{"formula": "w-aluminum nitride", "case": "Ca–Ca defect pair (Ca_Al–Ca_Al), charge -1, spin 1/2, about Cs symmetry, nucleus: Al with 4 N at 1.84 to 1.89 Å, 1.84 Å from the atom with the most spin, mean of 2 alike", "xc": "r2SCAN on HSE06 geometries", "quadrupole coupling constant CQ(²⁷Al) [MHz]": 3.99, "Voronoi atomic spin population ρ [electrons]": -0.004}
{"formula": "alpha-Al2O3", "sg": "R-3c", "case": "Cl on O's site next to Cl on O's site, charge +1, spin 1/2, about C1 symmetry, nucleus: Al with 3 O at 1.78 to 1.80 Å, part of the defect and with the most spin", "xc": "DD-PBE0 on HSE06 geometries", "remark": "this charge is never the stable one", "quadrupole coupling constant CQ(²⁷Al) [MHz]": 4.56, "Voronoi atomic spin population ρ [electrons]": 0.389}